Computed values

low-density a-InGaZnO4 (ρ = 5.53 g/cm³), Zn atom (bonded to 4 O; 3.74 Å from the defect) at interstitial H (charge -1; as a hydroxyl; nearest metals Ga at 2.3 Å, Zn at 2.4 Å, Zn at 2.7 Å, Ga at 2.8 Å and In at 2.9 Å) by HSE06 on r2SCAN geometries (remark: such values missed their lab check; a learned potential made the glass; metals trap two of the electrons, and in HSE06 such forms are almost never as stable as charge +1) → quadrupole coupling C_Q of ⁶⁷Zn 24.2 MHz